Crystal, Symmetry, Case, Method, Remark, Result
wurtzite AlN, P63mc, "Li on Al's site next to Li on Al's site, charge -1, spin 1/2, about C1 symmetry, nucleus: Al with 4 N at 1.86 to 1.95 Å, 1.95 Å from the atom with the most spin", r2SCAN on HSE06 geometries, the ground state is unsure, quadrupole coupling eQVzz/h of ²⁷Al 7.73 MHz; net spin on the atom (in its Voronoi cell) 0.005 electrons
CH3OH adsorbed on Ru(0001) precovered with 2.5 acac per nm², -, "1.59 nm² cell, acac: acetylacetonate", r2SCAN+rVV10//rev-vdW-DF2, the same calculation in rev-vdW-DF2 missed its lab check on clean surfaces, adsorption energy (negative if bound) -1.01 eV
"H_Mo in MoSi₂(101̄1) (hexagonal, Si termination, site depth 1.7 Å)", -, "including vacancy formation, with H sitting at the side of the vacancy", r2SCAN+rVV10 on rescaled rev-vdW-DF2 geometries, "the same calculation in rev-vdW-DF2 missed its lab check on pure metals; metastable, as the impurity lies lower away from the site", "substitution energy (H taken from gaseous ½ H2, Mo returned to solid Mo) 2.60 eV; segregation energy (from the like site 4.6 Å deep, negative if this site is favored) -1.12 eV"
the reaction ScCp2Cl* → ScCp2* + Cl* on Al/Sc-terminated Al3Sc(111) precovered with 6.9 Cl per nm², -, 2.03 nm² cell, harmonic transition-state theory on optB88-vdW//rev-vdW-DF2, "the same calculation in rev-vdW-DF2 missed its lab check on clean surfaces' barriers; the barrier may be too high, as the path starts above the reactants' lowest state; any barrier to entering the layer is left out; may be too fast, as any rise to the separated fragments isn't counted", "log10 of the reaction probability per collision from the gas (300 °C, if the layer doesn't block it) -2.9"
corundum (Al₂O₃), -, "substitutional Ca on the Al site, charge 0, spin 1/2, about C1 symmetry, nucleus: Al with 6 O at 1.85 to 1.97 Å, 2.85 Å from the atom with the most spin", PBEsol on HSE06 geometries, -, quadrupole coupling eQVzz/h of ²⁷Al 1.21 MHz; net spin on the atom (in its Voronoi cell) -0.003 electrons
Si, Fd3̄m, "interstitial Mn at the perfect screw dislocation, Burgers vector 1/2⟨110⟩, line along ⟨110⟩, core structure: glide set, reconstructed with a double period, one defect per 15.4 Å of line", r²SCAN, not checked against measurements, "transition level above the bulk valence band (+1/0, at the core) 0.51 eV; transition level above the bulk valence band (+2/+1, in the bulk) 0.04 eV; transition level above the bulk valence band (+1/0, in the bulk) 0.47 eV"
a-In-Ga-O (cation ratio In:Ga = 2:1), -, "O atom (bonded to 2 In and 1 Ga; 2.74 Å from the defect) at an O vacancy holding two H (charge 0; as two H on metals; the missing O was bonded to 1 In and 2 Ga; nearest metals Ga at 1.9 Å, Ga at 2.0 Å, In at 2.5 Å, In at 3.1 Å and In at 3.3 Å)", LAK on r2SCAN geometries, such values missed their lab check; a learned potential made the glass, quadrupole coupling C_Q of ¹⁷O 4.89 MHz
InGaZnO₄ in a low-density amorphous state at 4.75 g/cm³, -, "O atom (bonded to 1 In, 1 Ga and 1 Zn; 2.97 Å from the defect) at an O vacancy (charge +2; the missing O was bonded to 1 In, 1 Ga and 2 Zn; nearest metals Zn at 1.9 Å, Ga at 2.2 Å, In at 2.6 Å, Zn at 2.7 Å and Zn at 3.0 Å)", r²SCAN, such values missed their lab check; a learned potential made the glass; includes a lasting rearrangement of the glass, quadrupole coupling C_Q of ¹⁷O 5.08 MHz; field-gradient asymmetry η 0.21
"bare tetragonal SrTiO3(001), SrO-ended", -, "ordered monolayer of the thiol C10H5F17S (R-SH → RS* + H*, R = 1H,1H,2H,2H-perfluorodecyl, H* on a surface anion), 1-molecule cell, 3.3 molecules/nm²", rev-vdW-DF2, this kind of calculation missed its lab check, "monolayer thickness (from the uncoated surface's top atom to the molecules', not counting H) 14.6 Å"
P at the Σ13 (320) symmetric tilt grain boundary about [001] in fcc Cu, -, 1 solute atom per 0.69 nm², GGA-PBEsol, the same calculation in r2SCAN missed its lab check, segregation energy from a substitutional site in bulk Cu (negative if bound) (most stable site) -0.77 eV
anatase TiO₂ (I41/amd) with Ge/(Ge+Ti) = 6.25% (1.8×10²¹ cm⁻³), -, "periodic dopants in charge state q = 0, undoped lattice parameters from r2SCAN, w/o SOC", HSE06 on r2SCAN geometries, not checked against measurements, "dopant scattering potential for electrons (rms matrix element times cell volume, between states 0.66 Å⁻¹ apart and 0.12 eV from the band edge) 44 eV Å³"
gaseous Ni(OH), -, name: hydroxonickel, G0W0@ωB97X-D3(BJ)//ωB97X-D3(BJ), not checked against measurements, "binding energy of occupied level 7 (counted from the highest, with levels of like energy grouped) 10.1 eV; binding energy of occupied level 8 (counted from the highest, with levels of like energy grouped) 10.4 eV; binding energy of occupied level 9 (counted from the highest, with levels of like energy grouped) 11.4 eV; binding energy of occupied level 10 (counted from the highest, with levels of like energy grouped) 11.9 eV; binding energy of occupied level 11 (counted from the highest, with levels of like energy grouped) 12.2 eV; binding energy of occupied level 12 (counted from the highest, with levels of like energy grouped) 15.1 eV"